Simulation summary

Crystal & System & Functional & Surface energy per unit area [J/m^2] \\
\hline
MnP-type PdSi (100) & 11.1 Å thick film & DFT-r2SCAN & 1.7 \\